Computed values

r2SCAN+rVV10 run on bare HfN(100) following fluorine adsorption, 29.4 × 10¹⁴ cm⁻² F added, simulation cell with a 0.81 nm² cross-section parallel to the surface (remark: a rebuilt layer, which a real surface needn't reach; the slab may be too thin) finished: work function = 6.98 eV, change in work function from the unmodified surface = 4.53 eV